First-principles data

DFT-LDA run on PbSnNF (space group Amm2) finished: hole mass (harmonic mean over directions) = 0.678 m_e
r²SCAN+rVV10 run on magnesium aluminum hafnium oxide (MgAl2HfO6) (space group P4/mmm) finished: hole mass (harmonic mean over directions) = 1.761 m_e, shear modulus (Hill average) = 133.0 GPa, Young's modulus (Hill average) = 333.3 GPa, elastic constant C11 = 441.6 GPa, elastic constant C12 = 116.2 GPa
r²SCAN+D3(BJ) run on rock-salt magnesium oxide finished: hole mass (harmonic mean over directions) = 0.897 m_e
DFT-LDA run on SnSi3O8 (space group C2) finished: hole mass (harmonic mean over directions) = 2.423 m_e, shear modulus (Hill average) = 22.10 GPa, Young's modulus (Hill average) = 52.16 GPa
mBJ run on Ga4P2AsSb (space group Cm) finished: hole mass (harmonic mean over directions) = 0.205 m_e
DFT-LDA run on SnBi2Te4, sheet finished: hole mass (harmonic mean over directions) = 0.183 m_e
GGA-PBE run on ideal β-cristobalite silica, +2.4% uniaxial deformation along [001], cell otherwise fixed (remark: doubtful) finished: hole mass (harmonic mean over directions) = 1.421 m_e
DFT-LDA run on PbGeO2 (space group Cm), under 4 GPa pressure finished: hole mass (harmonic mean over directions) = 2.292 m_e
WC run on Tl3AsS3 (space group R3m), +6.75% shear strain between [0001] and [11-20] finished: hole mass (harmonic mean over directions) = 0.347 m_e
GFN1-xTB (tight binding) run on ZrTi3O8 (space group P2/m) finished: hole mass (harmonic mean over directions) = 0.920 m_e
GGA-PBE run on NaBiSSe (space group I41md), -1.5% biaxial strain in the (110) plane, other dimensions held finished: hole mass (harmonic mean over directions) = 0.133 m_e, energy relative to the unstrained cell = 3.571 meV/atom, mean in-plane stress, positive in tension = -1.409 GPa
r²SCAN+rVV10 run on SbFeO3 (space group R3m), uniaxial strain ∥ [0001]: -0.75% finished: hole mass (harmonic mean over directions) = 1.429 m_e, largest spin moment on one atom = 3.972 μB
r²SCAN+rVV10 run on β-NaFeO2-type lithium indium diselenide, biaxially strained by -3% in the (010) plane finished: hole mass (harmonic mean over directions) = 0.521 m_e, energy relative to the unstrained cell = 8.126 meV/atom, mean in-plane stress, positive in tension = -1.550 GPa
GLLB-SC run on zinc-blende gallium phosphide, biaxially strained by +2% in the (110) plane finished: hole mass (harmonic mean over directions) = 0.239 m_e [measured: unstrained GaP (F-43m): hole mass 0.67 m_e (300 K)]
GFN1-xTB (tight binding) run on SnSi5C6 (space group P3m1) finished: hole mass (harmonic mean over directions) = 1.193 m_e, shear modulus (Hill average) = 124.2 GPa, Young's modulus (Hill average) = 309.1 GPa, elastic constant C11 = 397.9 GPa, elastic constant C12 = 129.0 GPa
GGA-PBEsol run on alumotantite (aluminum tantalate), uniaxial strain ∥ [010]: +1% (remark: doubtful) finished: hole mass (harmonic mean over directions) = 1.440 m_e
GGA-PBE run on yttrium scandium indium nitride (YSc2In2N5) (space group Immm), biaxially strained by +1% in the (100) plane finished: hole mass (harmonic mean over directions) = 0.440 m_e
GLLB-SC run on TlGeI3 (space group R3m), +1.6% uniaxial deformation along [0001], cell otherwise fixed finished: hole mass (harmonic mean over directions) = 0.250 m_e
r2SCAN meta-GGA run on HfZrO4 (space group Pc), at 12 GPa finished: hole mass (harmonic mean over directions) = 1.629 m_e
r²SCAN+rVV10 run on BST50 (space group P4/mmm), biaxially strained by +1.5% in the (100) plane (remark: doubtful) finished: hole mass (harmonic mean over directions) = 1.166 m_e
PBEsol+U run on Sr2ZrPbO6 (space group Amm2) finished: hole mass (harmonic mean over directions) = 1.276 m_e
GGA-PBEsol run on GeSi2N4 (space group Cc), +1% biaxial strain in the (001) plane (remark: doubtful) finished: hole mass (harmonic mean over directions) = 1.302 m_e, energy relative to the unstrained cell = 2.658 meV/atom
PBE+U run on calcium strontium titanium oxide (CaSrTi2O6) (space group Pmm2), biaxially strained by -1.5% in the (001) plane (remark: doubtful: it relaxed to a cell whose proportions differ from the given one's by over 8%) finished: hole mass (harmonic mean over directions) = 1.221 m_e, energy relative to the unstrained cell = 6.305 meV/atom, mean in-plane stress, positive in tension = -5.498 GPa
GLLB-SC run on anti-K2NiF4-type Ca4Sb2O, biaxially strained by +1.6% in the (001) plane finished: hole mass (harmonic mean over directions) = 0.383 m_e